Calculated properties

[r2SCAN meta-GGA] BaCa2Al (P4/mmm, No. 123): Ca–Al nearest-neighbor distance = 3.26 Å, closest Ba–Ba contact distance = 3.83 Å
[r2SCAN meta-GGA] ordered CaZr0.25Ti0.75SiO5 (P-1, No. 2): Si–O nearest-neighbor distance = 1.63 Å, Ti–O nearest-neighbor distance = 1.84 Å, Zr–O nearest-neighbor distance = 2.00 Å, Ca–O nearest-neighbor distance = 2.22 Å